Computed values

r2SCAN shifted to the HSE06 gap predicts that antifluorite Mg<sub>2</sub>C has a refractive index at long wavelengths of 2.71, an electronic permittivity of 7.32, a refractive index at 589 nm of 2.99, an onset of direct absorption at 1 per μm of 2.33 eV, a calculated onset above band gap of 0.94 eV and an onset of direct absorption at 10 per μm of 3.07 eV.